- diamond-cubic Ge (Fd-3m), substitutional Ag atom, lowest formation energy configuration for each q: HSE06 (remark: the spin is unsure) change in formation energy at -2% biaxial strain in the (001) plane in the most favourable orientation (charge +1, Fermi level at the valence band top) -184 meV